Simulation summary

* 4H-SiC, manganese dopant on a carbon site, 4H polytype, quasi-cubic (k) C site, charge +1, 2 unpaired electrons, Mn relaxed off the site, like an interstitial beside a vacancy, no free-carrier scattering, 1e20 defects/cm³: r2SCAN + T-matrix and Boltzmann transport (remark: this method missed its lab check on dopants that give free carriers; the defect's scattering is probably a little low; leaves out scattering by the defect's spin or reorientation) average phonon-defect scattering rate at 2 THz due to force-constant changes only 0.32 ns⁻¹, average phonon-defect scattering rate at 3 THz due to force-constant changes only 1.8 ns⁻¹, average phonon-defect scattering rate at 4 THz due to force-constant changes only 6.6 ns⁻¹, average phonon-defect scattering rate at 6 THz due to force-constant changes only 72 ns⁻¹, average phonon-defect scattering rate at 8 THz due to force-constant changes only 220 ns⁻¹, average phonon-defect scattering rate at 12 THz due to force-constant changes only 150 ns⁻¹